Calculated properties

1. As4 Ni2 Pd2 Ti1 Zr2 in No. 6: PBEsol (remark: without LO-TO splitting) maximum zone-center phonon frequency (no LO-TO splitting) 302 cm-1
2. cobalt digermanide in No. 64, +1% strain applied along the [100] axis: r2SCAN unit-cell edge length a 10.90 Å, cell parameter along the b axis 5.584 Å, cell length c 5.589 Å, theoretical density 7.976 g/cm³, mean NN distance 2.449 Å, distance from cobalt to the closest atom in its first coordination shell 2.445 Å; vs observed: unstrained CoGe2 (face-centered orthorhombic): density = 7.5 g/cm³
3. PbIBr2 in C2/m: TASK (remark: doubtful) CBM effective mass 2.28 m_0
4. Co1 Si1 Ti1 in No. 189: PET-OMat-S (machine-learned potential) volume per atom 13.0 Å^3/atom